First-principles data

We ran DFT (r2SCAN) on BaSrWO5 (Pnma, no. 62) and found that its shear elastic modulus is 51 GPa and its modulus of elasticity is 130 GPa.
When PbZr3O8 (I-42m, no. 121) is calculated with DFT (r2SCAN), the shear elastic modulus is 47 GPa and the modulus of elasticity is 129 GPa.
We ran DFT (r2SCAN) on the (010) face of Sc5Sb4Se (Immm, no. 71) and found that its r2SCAN-calculated energy of nondissociative adsorption of H2 is -0.18 eV.
We ran DFT (r2SCAN) on Sc7O6N2 (Fm-3m, no. 225) and found that its bulk modulus B is 179 GPa.
We ran DFT (r2SCAN) on MnTi3Te6 (R-3, no. 148) and found that its shear elastic modulus is 28 GPa and its modulus of elasticity is 68 GPa.
When the (213) face of BaWS4 (I41/acd, no. 142) is calculated with r2SCAN+rVV10, the surface energy per unit area is 0.30 J/m².
When Li7BiS2 (Pnma, no. 62) is calculated with r2SCAN+rVV10, the formation energy per atom is -1.14 eV atom⁻¹.
We ran DFT (r2SCAN) on MgNiN (P42/mmc, no. 131) and found that its volume is 11.9 Å³ per atom.
We ran DFT (r2SCAN) on HfTa2C2 (R-3m, no. 166) (element: Cu) and found that its average binding energy per Cu atom in the voids is -1.14 eV and its volume increase of the Cu-filled structure relative to the unfilled host is 20.3 %.
We ran DFT (r2SCAN) on B3AsO6 (P212121, no. 19) and found that its calculated bandgap energy is 5.81 eV.
We ran DFT (r2SCAN) on MgMn6Si6 (P6/mmm, no. 191) and found that its formation energy per atom is -0.25 eV atom⁻¹.
When the (100) face of Sr4As2Te (I-42d, no. 122) is calculated with r2SCAN+rVV10, the surface energy per unit area is 0.73 J/m².
When Sc2Ti2C3 (C2/m, no. 12) is calculated with DFT (r2SCAN), the formation energy per atom is -0.76 eV atom⁻¹.
When double perovskite La2MgSnO6 is calculated with DFT (r2SCAN), the shear elastic modulus is 79 GPa and the modulus of elasticity is 202 GPa.
We ran r2SCAN+rVV10 on BiIn2O3F3 (P21/c) and found that its volume is 13.2 Å³ per atom.
We ran DFT (r2SCAN) on NdMg2Ni9 (R-3m) and found that its bulk modulus B is 144 GPa.
When Ni2Al2Ge (P3m1, no. 156) is calculated with DFT (r2SCAN), the calculated bandgap energy is 0.00 eV.
We ran r2SCAN+D4 on MoSiN3H (R3m, no. 160) and found that its formation energy per atom is -0.92 eV atom⁻¹.
We ran DFT (r2SCAN) on the (001) face of orthorhombic Cs2MoO4 and found that its ionization potential is 5.71 eV.
When HP3-SiS2 is calculated with hybrid DFT (HSE06), the calculated direct gap Eg^dir is 4.15 eV.
We ran DFT (r2SCAN) on Ba3Ca4H12BrCl (P-6) and found that its volume is 16.2 Å³ per atom.
When Zr15Co13Bi15 (Imm2, no. 44) is calculated with DFT (r2SCAN), the shear elastic modulus is 63 GPa and the modulus of elasticity is 161 GPa.
When UO2(SO4) (P21/c, no. 14) (compare: structure) is calculated with BEEF-vdW against the same structure relaxed again (remark: relaxed again to a volume 12% larger than its try's), the energy above the lower-energy structure in the trial report (BEEF-vdW) is 23 meV/atom.
We ran DFT (r2SCAN) on CoNi2Pt (P4/mmm) and found that its volume is 12.0 Å³ per atom.
When HfCu4Ag (F-43m, no. 216) is calculated with DFT (r2SCAN), the magnetization M is 0.00 μ_B/atom.
We ran r2SCAN+rVV10 on the (111) face of cubic Sc2O3 and found that its CBM depth below vacuum (semi-local functional) is 2.36 eV and its ionisation energy I at the semilocal level is 6.80 eV.
When Ca10Al3Ti4Ta3Si10O50 (P-1) is calculated with DFT (r2SCAN), the bulk modulus B is 133 GPa.
We ran hybrid DFT (HSE06) on KSr4GdYAl(BO3)6 (P1, no. 1) and found that its calculated bandgap energy is 6.71 eV.
We ran DFT (r2SCAN) on Li2Ca2MgSiN4 (C2/m, no. 12) and found that its calculated direct gap Eg^dir is 2.12 eV.
When Si35C37 (Pm, no. 6) is calculated with HSE06 (on a learned potential's structures, which DFT didn't relax again where its forces were small, with any size correction from that potential's own relaxations, and in HSE06's lattice) (remark: here with no correction for the supercell's size), the copper interstitial migration energy along the most favorable pathway (HSE06) is 1.33 eV.
We ran DFT (r2SCAN) on the (100) face of ReOs3Ir3 (Pbcm, no. 57) and found that its surface energy per unit area is 3.53 J/m².
We ran the study of a defect (r2SCAN, against HSE06's band edges) on an interstitial H atom in B3AsP2 (P3m1, no. 156) and found that its energy of formation of the defect with the Fermi energy at the gap centre, in the growth limit that favours it is 2.99 eV.